First-principles data

Crystal	Symmetry	System	Method	Remark	Result
YPdGe2	P21/m, no. 11	-	r2SCAN+D3(BJ)-ATM	-	density of states within about 0.2 eV of the Fermi level 0.303 states/eV per atom
Hf6CoPd2	Amm2, no. 38	(010)-oriented surface, 6.9 Å slab	r2SCAN+rVV10	-	density of states within about 0.2 eV of the Fermi level 1.051 states/eV per atom
Hf5RuRh4	-	film with its surfaces parallel to the (110) planes, approx. thickness 9 Å, Cu instead of the outermost Rh	vdW-DF2	-	density of states within about 0.2 eV of the Fermi level 0.990 states/eV per atom
LaPdPb	P-62m, no. 189	-	DFT-PBEsol	-	density of states within about 0.2 eV of the Fermi level 0.340 states/eV per atom
RhPt5Pd4	P4/mmm	(101) surface, 10.9 Å film	DFT-PBEsol	-	density of states within about 0.2 eV of the Fermi level 1.903 states/eV per atom
Sc3Pt2Ag3	P-62m, no. 189	(10-10)-oriented surface, 6.3 Å slab	DFT (r2SCAN)	doubtful	density of states within about 0.2 eV of the Fermi level 0.723 states/eV per atom
Fe4Rh5Zn	P4/mmm, no. 123	(110)-oriented surface, 6.3 Å slab	DFT-PBEsol	-	density of states within about 0.2 eV of the Fermi level 0.885 states/eV per atom; spin polarisation near the Fermi level -24.63 %; largest spin moment on one atom 3.236 μB
Rh2Ni3	-	(0001) film, about 10 Å thick ({111} on the underlying cubic axes)	DFT-PBEsol	-	density of states within about 0.2 eV of the Fermi level 1.699 states/eV per atom; spin polarisation near the Fermi level -39.22 %; largest spin moment on one atom 0.871 μB
Sc2SiS	-	(11-20) film, about 7 Å thick ({110} on the underlying cubic axes), with In for the outermost Sc	rev-vdW-DF2	doubtful	density of states within about 0.2 eV of the Fermi level 0.238 states/eV per atom
CaNi2Cu4	I4/mmm	(101) surface, 11.3 Å film	DFT-PBEsol	-	density of states within about 0.2 eV of the Fermi level 0.545 states/eV per atom
Mg2Sc3Cu	P4/mmm, no. 123	-	DFT (LDA)	-	density of states within about 0.2 eV of the Fermi level 1.015 states/eV per atom
YAu	Cmcm, no. 63	(100)-oriented surface, 7.4 Å slab	hybrid DFT (HSE06)	-	density of states within about 0.2 eV of the Fermi level 0.737 states/eV per atom
Sc5GeS4	-	film with its surfaces parallel to the (110) planes, parent-cubic {210} orientation, with a thickness of about 12 Å	optB88-vdW	-	density of states within about 0.2 eV of the Fermi level 0.504 states/eV per atom
LuCuIn	P-62m, no. 189	-	AM05	doubtful	density of states within about 0.2 eV of the Fermi level 0.406 states/eV per atom
Ta4Co5	I4/mmm	-	hybrid DFT (HSE06)	-	density of states within about 0.2 eV of the Fermi level 0.720 states/eV per atom
Fe2Pt2Ni3	I4/mmm, no. 139	-	DFT (r2SCAN)	-	density of states within about 0.2 eV of the Fermi level 0.960 states/eV per atom; spin polarisation near the Fermi level -66.45 %; largest spin moment on one atom 3.018 μB
Ta5W2	R-3m	(0001) surface, 13.0 Å film	BEEF-vdW	-	density of states within about 0.2 eV of the Fermi level 1.151 states/eV per atom
PdTi2Ge2	P4/mbm, no. 127	(100)-oriented surface, 6.4 Å slab	optB88-vdW	-	density of states within about 0.2 eV of the Fermi level 0.912 states/eV per atom
Hf3Mn2Ir	P4/mmm	-	GAM	-	density of states within about 0.2 eV of the Fermi level 0.631 states/eV per atom; spin polarisation near the Fermi level -67.49 %; largest spin moment on one atom 0.772 μB
Pd2PtSn2	Cmc21, no. 36	-	r2SCAN-L	-	density of states within about 0.2 eV of the Fermi level 0.340 states/eV per atom
BaAuSn3	I4mm, no. 107	(100)-oriented surface, 5.0 Å slab	DFT-PBEsol	-	density of states within about 0.2 eV of the Fermi level 0.687 states/eV per atom
Pd6AlSn2	P-62m, no. 189	-	DFT (r2SCAN)	-	density of states within about 0.2 eV of the Fermi level 0.311 states/eV per atom
Fe3CoNi	P4mm, no. 99	(110)-oriented surface, 3.5 Å slab	HISS	-	density of states within about 0.2 eV of the Fermi level 0.120 states/eV per atom; largest spin moment on one atom 3.358 μB
Pu2Pt2In	P4/mbm, no. 127	-	OFR2	not the ground state	density of states within about 0.2 eV of the Fermi level 2.032 states/eV per atom; spin polarisation near the Fermi level 70.46 %; largest spin moment on one atom 4.920 μB